Calculated properties

Q: What does r2SCAN meta-GGA give for Mg6CoNiAu4 [I4/mmm]?
A: The total magnetic moment per atom is 0.1 μB/atom.

Task: estimate the mBEEF result for the (100) surface of NiFe₃ [Immm] (8.6 Å film).
Answer: total magnetic moment per atom 2.4 μB/atom

Q: What does DFT-LDA give for the (101̄0) surface of AlNi₅ [P6̄2m] (11.2 Å film)?
A: The total magnetic moment per atom is 0.2 μB/atom.

Task: estimate the HISS result for the (010) surface of Cu₂LaF₆ [C2/m] (8.1 Å film).
Answer: total magnetic moment per atom 0.1 μB/atom

Task: estimate the r2SCAN meta-GGA result for Pd₅Fe [Cmmm].
Answer: total magnetic moment per atom 0.9 μB/atom

Q: What does r2SCAN meta-GGA give for the (001) surface of MnTi₄Se₈ [F4̄3m] (10.4 Å film)?
A: The total magnetic moment per atom is 0.5 μB/atom.

Task: estimate the HSE06 hybrid DFT result for GaNiTlF₆ [P312].
Answer: total magnetic moment per atom 0.2 μB/atom

Experiment gives Fe2O3 (γ, spinel with vacant octahedral sites, Fd-3m) a saturation moment per atom of 0.495 μB (per Fe8/3O4 formula unit).
Q: What does WC give for Fe2O3 [R-3c]?
A: The total magnetic moment per atom is 0.4 μB/atom.

Q: What does r²SCAN+rVV10 give for the (101) surface of Rh4CoAl5 [P4/mmm] (11.6 Å film)?
A: The total magnetic moment per atom is 0.1 μB/atom.

Q: What does HISS give for the (001) surface of Al₂Cr [I4₁/amd] (5.8 Å film)?
A: The total magnetic moment per atom is 1.3 μB/atom.

Task: estimate the DFT-LDA result for the (100) surface of Co₂Rh [P4/nmm] (10.3 Å film).
Answer: total magnetic moment per atom 1.1 μB/atom

Task: estimate the r2SCAN meta-GGA result for the (001) surface of Ni₂Fe₃Mn [C2/m] (10.4 Å film).
Answer: total magnetic moment per atom 2.2 μB/atom

Q: What does r²SCAN+rVV10 give for Ni₂PdPtFe₂ [P4/mmm]?
A: The total magnetic moment per atom is 1.4 μB/atom.

Task: estimate the r2SCAN meta-GGA result for the (001) surface of WCuO₄ [P2₁/c] (10.5 Å film) (remark: not the ground state; doubtful: two programs disagree under PBEsol).
Answer: total magnetic moment per atom 0.2 μB/atom

Task: estimate the r2SCAN meta-GGA result for the (0001) surface of Hg₃Eu [P6₃/mmc] (10.1 Å film) (remark: not the ground state).
Answer: total magnetic moment per atom 1.8 μB/atom

Q: What does DFT (PBEsol) give for the (110) surface of ZnRh₃Cr₂ [P4/mmm] (6.3 Å film)?
A: The total magnetic moment per atom is 0.8 μB/atom.

Task: estimate the HSE06 hybrid DFT result for the (101) surface of Nb5Cr4Fe [P4/mmm] (6.0 Å film).
Answer: total magnetic moment per atom 0.9 μB/atom

Q: What does r2SCAN meta-GGA give for the (010) surface of Cr₂FeS₄ [C2/m] (6.2 Å film)?
A: The total magnetic moment per atom is 1.2 μB/atom.

Task: estimate the DFT (PBEsol) result for a thin film exposing the (001) face of Ni₄S (about 10 Å thick, with Mn for the outermost Ni).
Answer: total magnetic moment per atom 0.9 μB/atom

Q: What does DFT (PBEsol) give for Pd₂Ni₃Ir [Amm2]?
A: The total magnetic moment per atom is 0.5 μB/atom.

Task: estimate the DFT (PBEsol) result for Zn₂Au₃Ti [P4/mmm].
Answer: total magnetic moment per atom 0.1 μB/atom

Task: estimate the WC result for VMnKF₆ [P312].
Answer: total magnetic moment per atom 0.8 μB/atom

Q: What does DFT (PBEsol) give for the (112̄0) surface of Co₃Rh₂ [R3̄m] (10.3 Å film)?
A: The total magnetic moment per atom is 1.3 μB/atom.

Task: estimate the BEEF-vdW result for Pb₃SnZn₂Rh₈Fe₂ [I4/mmm].
Answer: total magnetic moment per atom 0.5 μB/atom